First-principles data

PBE predicts that Sr2CaTi2O7 (I4mm) has an atomic volume of 12.9 Å³ per atom.
PBE predicts that Ca2SrZr3O9 (P4/mmm) has a calculated E_g of 3.30 eV.